DFT results

## GaCo6B2 (Immm)
r2SCAN meta-GGA results
mean Bader basin volume (Co): 10.3 Å³
mean Bader basin volume (Ga): 10.5 Å³
mean Bader basin volume (B): 7.2 Å³

## Al12PdLa4 (Im-3m)
r2SCAN meta-GGA results
mean Bader basin volume (La): 22.5 Å³
mean Bader basin volume (Pd): 30.6 Å³
mean Bader basin volume (Al): 19.7 Å³

## FrSH (I4/m)
r2SCAN+rVV10 results
mean Bader basin volume (Fr): 39.9 Å³
mean Bader basin volume (H): 6.0 Å³
mean Bader basin volume (S): 34.3 Å³

## Co3W (P-6m2)
r2SCAN meta-GGA results
mean Bader basin volume (W): 14.5 Å³
mean Bader basin volume (Co): 11.5 Å³